DFT results

Formula	Space group	Case	Method	Remark	Result
Cu4CaBaO4	I-4m2, no. 119	-	revPBE	-	hole conductivity effective mass (directional harmonic mean) 3.524 m0
ordered Hf0.25Ti0.75O2	C222, no. 21	+1.5% [100] uniaxial strain	DFT (PBEsol)	doubtful	hole conductivity effective mass (directional harmonic mean) 2.302 m0
cubic AlLaO3	-	-1% [110] uniaxial strain	DFT (PBE)	doubtful	hole conductivity effective mass (directional harmonic mean) 0.920 m0
Sc3InAlN5	C2/c	-	r2SCAN+rVV10	doubtful	hole conductivity effective mass (directional harmonic mean) 0.494 m0
LaYAl2O6	I-42m	-3% uniaxial strain along [001]	DFT (r2SCAN)	doubtful	hole conductivity effective mass (directional harmonic mean) 1.983 m0
ordered In0.25Ga0.75P	R3m, no. 160	-1.2% [1-100] uniaxial strain	DFT-LDA	-	hole conductivity effective mass (directional harmonic mean) 0.215 m0; elastic strain energy 1.180 meV atom⁻¹; uniaxial stress (tension positive) -1.511 GPa
ordered Mg0.5Hg0.5S5	C2/m, no. 12	-	GLLB-SC	doubtful	hole conductivity effective mass (directional harmonic mean) 0.713 m0
Zr2PbBaO6	Pmm2, no. 25	+0.8% [001] uniaxial strain	DFT (PBEsol)	doubtful	hole conductivity effective mass (directional harmonic mean) 1.743 m0